First-principles data

Crystal & Symmetry & Case & Functional & F magnetic moment [Bohr magnetons] \\
\hline
cobalt (Co) & No. 225 & F atom adsorption on the (111) surface, F in a mid-terrace hcp site on unreconstructed vicinal (332), coordinated to 3 terrace Co, close-packed B-type steps (triangular microfacet), terrace width 11.3 Å, one F per 7.3 Å of step & r2SCAN+rVV10 on rescaled PBEsol geometries & 0.1 \\